Ru5Ir3 (Pmm2) / r2SCAN / average QTAIM atomic volume of Ru 13.2 Å3 / average QTAIM atomic volume of Ir 14.6 Å3
OsSbSe (P21/c) / r2SCAN / average QTAIM atomic volume of Os 18.6 Å3 / average QTAIM atomic volume of Sb 21.5 Å3 / average QTAIM atomic volume of Se 20.3 Å3
FeRhSc2 (#123) / r2SCAN / average QTAIM atomic volume of Sc 10.8 Å3 / average QTAIM atomic volume of Fe 21.7 Å3 / average QTAIM atomic volume of Rh 23.6 Å3
Zn2In3Ga9 (Immm) / r2SCAN / average QTAIM atomic volume of Zn 16.1 Å3 / average QTAIM atomic volume of In 23.0 Å3 / average QTAIM atomic volume of Ga 19.0 Å3